Simulation summary

r2SCAN+rVV10 predicts that a surface O atom (bonded to 2 Al; accepting an H bond from O; 2.5 Å below the surface's top heavy atom) of am-Al2O3 with a surface OH concentration of 7.2 per nm² (remark: one small patch, and a learned potential made the glass; the surface is metastable, as it has a lower form) has a shortest bond length O-Al of 1.73 Å, a longest bond length O-Al of 1.74 Å and a hydrogen-bond length from H to its acceptor (accepted from O) of 1.47 Å.
r2SCAN on r2SCAN+rVV10 geometries predicts that co-substituted Mg_Al–O_N pair at the 180° (21-30) DW in wurtzite-phase AlN (IDB*, kink density 1 per 2.5 cells, wall displacement via kink migration, defect charge state q = 0, located at (0.333, 0.667, 0) and (0.333, 0.667, -0.5) in the non-polar reference (parent) cell, wall coverage one per 82 Å²) (remark: not checked against measurements) has a barrier for the wall to step through the defect (easier direction) of 0.526 eV, a barrier for the wall to step through the defect (harder direction) of 0.820 eV, a highest overall climb for the wall to pass the defect (easier direction) of 1.225 eV, a highest overall climb for the wall to pass the defect (harder direction) of 1.615 eV and a barrier for the same area of wall without the defect of 1.027 eV.
r2SCAN on HSE06 geometries predicts that a substitutional carbon impurity at the oxygen site (C_O) in m-ZrO2 (charge -1, spin 1/2, on the O site with 4 Zr at a mean 2.21 Å, about C1 symmetry, nucleus: C with 4 Zr at 2.17 to 2.28 Å, part of the defect and with the most spin) (remark: this charge is never the stable one; in a test radical the isotropic part was over 25% off the all-electron value) has an isotropic ¹³C hyperfine coupling a of 72.8 MHz and an axial ¹³C hyperfine coupling b (A∥ = a + 2b) of 59.5 MHz.
ωB97M-V//r2SCAN+rVV10 predicts that HCl on anatase TiO2(101) after fluorination to 5.2 terminal and 5.2 bridging F per nm² (not dissociated, surface concentration 0.86E14 cm-2) (remark: not checked against measurements) has an adsorption energy (negative if bound) of -0.20 eV.
r2SCAN predicts that ScRu2 (P63/mmc) (DFT-r2SCAN optimised crystal structure) has a mean Fermi velocity of 3.44 ×10⁵ m/s.
rev-vdW-DF2 predicts that Se-site Bi in free-standing 2H-MoSe2 single layer (remark: such values missed their lab check) has a transition level above valence band (+1/0) of -0.17 eV, a transition level below conduction band (+1/0) of 1.67 eV, a transition level relative to the vacuum level (+1/0) of -5.71 eV, a transition level above valence band (0/-1) of 0.63 eV, a transition level below conduction band (0/-1) of 0.86 eV and a transition level relative to the vacuum level (0/-1) of -4.90 eV.
optB88-vdW//r2SCAN+rVV10 gives the reaction AsH3 → AsH2* + H* (with the H going to the surface's O, opening one of the surface's Si-O bonds) on dehydrated surface of amorphous SiO2 bearing strained, exposed Si centers and 1.4 free OH groups per square nanometer (1.45 nm² surface unit cell) (remark: r2SCAN+rVV10 missed its lab check on barriers; one patch of a glass that a learned potential made; the slab has a lower form) an activation barrier (from the adsorbed state) of 1.02 eV and a transition-state energy (relative to the separated reactants) of 0.61 eV.
B2GP-PLYP-D3(BJ)//ωB97X-D3(BJ) gives the gas-phase ion-pair formation e⁻ + ZrMeCl → ZrCl⁺ + CH3⁻ + e⁻ (remark: not checked against measurements; a ground state's spin is unsure) a thermochemical threshold energy at 0 K of 9.64 eV.